{"formula": "Ba-Bi compound Ba₃Bi₂", "sg": "R-3", "xc": "r2SCAN", "energy of formation [eV per atom]": -1.2}
{"formula": "indium gallium aluminum phosphide In₂Ga₂AlP₅", "sg": "Imm2", "xc": "r2SCAN", "energy of formation [eV per atom]": -0.5}